First-principles data

Task: estimate the r²SCAN+rVV10 result for monoclinic Ba2 Bi4 Ce1 Mg2 in C2/m.
Answer: magnetization M 0.00 Bohr magnetons per atom

Q: What does r²SCAN shifted to the HSE06 gap give for Sr2YbNbO6 in P21/c?
A: The photon energy at which the direct absorption coefficient reaches 1 μm⁻¹ is 4.90 eV, the calculated absorption threshold measured from the band-gap energy is 0.03 eV, the photon energy at which the direct absorption coefficient reaches 10 μm⁻¹ is 7.16 eV, the direct optical absorption coefficient α at λ = 589 nm is 0.00 per μm and the photovoltaic efficiency limit of a 0.5 μm film from direct optical transitions is 0.0 %.

Task: estimate the r2SCAN meta-GGA result for monoclinic C1 Ca1 Cl2 N2 Yb1 in Cm.
Answer: electron occupation of the 2p subshell per nitrogen atom 4.0, occupied N 2p band center relative to the valence band maximum -6.58 eV, electron occupation of the 3p subshell per chlorine atom 5.6 and occupied Cl 3p band center relative to the valence band maximum -6.27 eV

Task: estimate the r2SCAN meta-GGA result for orthorhombic B4 Dy1 Fe1 in Pbam.
Answer: C$_{44}$ 173 GPa, C$_{55}$ 178 GPa and C$_{66}$ 229 GPa

Q: What does r²SCAN+rVV10 give for Cd4ZnSe5 in R3m?
A: The incompressibility is 56 GPa.

Q: What does r2SCAN meta-GGA give for Y6SbAs3P2 in C2/m?
A: The reflectance at 450 nm is 35 %, the reflectance at 550 nm is 35 %, the reflectance at 633 nm is 37 % and the reflectance at 650 nm is 37 %.

Task: estimate the r2SCAN meta-GGA result for orthorhombic La1 Pd1 Pt1 in Imma.
Answer: electric field gradient (EFG) V$_{zz}$ at lanthanum nuclei 0.70 ×10²¹ V/m², electric field gradient asymmetry η at the lanthanum nucleus 0.95, magnitude of the La quadrupole coupling constant 3.51 MHz, highest zero-field quadrupole resonance frequency of the La nuclei 0.678 MHz, electric field gradient (EFG) V$_{zz}$ at palladium nuclei -11.6 ×10²¹ V/m² and electric field gradient asymmetry η at the palladium nucleus 0.18

Q: What does HSE06 hybrid DFT give for monoclinic Ac1 Cl1 H2 O2 in P2$_1$/m?
A: The calculated E$_g$^dir is 6.39 eV, the calculated band gap with SOC is 6.31 eV and the calculated minimum vertical band gap in the presence of SOC is 6.31 eV.

Q: What does r²SCAN+rVV10 give for monoclinic C$_4$H$_{12}$N$_{12}$Na$_2$O$_6$ in C2/m?
A: The cell volume per atom is 9.3 Å³/atom.

Task: estimate the r2SCAN meta-GGA result for Sc2AuSe in R-3m.
Answer: cell volume per atom 21.0 Å³/atom

Task: estimate the HSE06 hybrid DFT result for LiEuB3S6 in Cc.
Answer: calculated E$_{gap}$ 2.52 eV

Q: What does r2SCAN meta-GGA give for AcPuZrO6 in P-31c?
A: The E$_{form}$ is -3.46 eV per atom.

Task: estimate the r2SCAN meta-GGA result for KTlReF6 in P-31c.
Answer: first-neighbor distance r(Re–F) 1.96 Å, first-neighbor distance r(K–F) 2.68 Å and first-neighbor distance r(Tl–F) 2.77 Å

Q: What does r²SCAN+rVV10 give for trigonal Cu2 Mn2 Sb4 Sr3 in P$\bar{3}$m1?
A: The magnitude of m$_s$(Mn) with SOC is 4.22 μ_B.

Q: What does r²SCAN+U give for orthorhombic Li2 Ni1 O4 Pb1 in Imma?
A: The m$_e$*[010] is 0.43 m_0, the m$_e$*[100] is 0.46 m_0 and the m$_e$* along c is 0.48 m_0.

Task: estimate the r2SCAN meta-GGA result for Sc2Co12Si7 in P-6.
Answer: mean Sc Bader volume 10.3 Å3, mean Co Bader volume 12.2 Å3 and mean Si Bader volume 11.7 Å3